First-principles data

Si(100)-2×1 fully terminated by H–Si–Si–H dimers, reaction Si-H* + SiH3(NSi2H6) → Si-SiH3* + disilazane (ligand exchange on a hydrogen-ended surface), A_cell = 1.18 nm²
functional: r2SCAN+rVV10
Δμ_z per cell at the TS relative to the surface before reaction (z along the outward normal): 0.75 e Å
Hirshfeld charge on the reacting H atom in the transition state: 0.07 e
Hirshfeld charge on the reacting N atom in the transition state: -0.23 e
post-step minus pre-step surface dipole moment per cell (outward positive, any released gas excluded): -0.01 e Å

InGaZnO₄ with an amorphous structure, O atom (bonded to 3 In; 3.34 Å from the defect) at interstitial H (charge +1; as a hydroxyl; nearest metals Ga at 2.5 Å, In at 2.7 Å, In at 2.8 Å, Ga at 3.1 Å and In at 3.1 Å)
functional: r2SCAN
remark: such values missed their lab check; a learned potential made the glass
¹⁷O C_Q: 4.86 MHz
asymmetry parameter of the nuclear quadrupole interaction: 0.39